Formula; Symmetry; Theory; Result
PdTa2B2; P4/mbm; PBE; net magnetic moment μ 0.0 μB/atom
ScYLi2O4; P2/c; r2SCAN, harmonic; "minimum optical phonon frequency at q = 0 (r2SCAN, imaginary given as negative) 66 1/cm; highest optical phonon frequency at the Gamma point calculated with r2SCAN without LO/TO splitting 675 1/cm; r2SCAN frequency of the softest cell-doubling mode (imaginary shown as negative) -12 1/cm; ω_max (r2SCAN) 739 1/cm"
SnRh3; P4/mmm; PBE; atomic volume 15 Å³ per atom
BaPbMn2O6; P63/mmc; r2SCAN; formation energy from the elements -2.2 eV atom⁻¹
ordered Ba0.5Sr0.5O; R-3m; HSEsol; theoretical bandgap energy 4.1 eV
FeK2I4; P21/m; r2SCAN+rVV10; net magnetic moment μ 0.0 μB/atom
TiHgTl2Se4; I-42m; r2SCAN+rVV10; "mass per unit volume 7.53 g/cm3; formation energy ΔEcp relative to the most competing phases 23 meV atom⁻¹; energy of cohesion 3.36 eV atom⁻¹"
Na5TlSe4; C2; r2SCAN; formation energy from the elements -1.0 eV atom⁻¹
CH3I; Pnma; r2SCAN+D4; formation energy from the elements -0.1 eV atom⁻¹
Co2Y3C2; I-4m2; PBEsol; formation energy from the elements -0.3 eV atom⁻¹
LaThO2N; P3m1; HSE06; theoretical bandgap energy 3.8 eV
MgCN2; I-4m2; r2SCAN; theoretical bandgap energy 4.2 eV